- ordered Cd0.8Zn0.2S(11-20) (space group R3m), 8.1 Å slab: HSE06 ionization potential 6.63 eV
- Ba5Rh2Au (space group Fmmm), substitutional Ni on the Au site (NiAu), 1-in-4 replacement: PBEsol density of states within about 0.4 eV of the Fermi level 0.662 states/eV per atom